[r2SCAN] S substituting for Cu at the Σ9 (221)[1-10] symmetric tilt grain boundary in fcc Cu, one S atom per 0.39 nm² of boundary, pulled along its normal at 0 K with the lateral lattice held, 80-site bicrystal 5.1 Å across at its narrowest with boundaries 12 Å apart, strain counted from the clean bicrystal's length, tension positive (remark: not fully relaxed): tensile stress at 11.25% strain = 8.4 GPa, tensile stress at 12% strain = 7.9 GPa, tensile stress at 21% strain = 7.8 GPa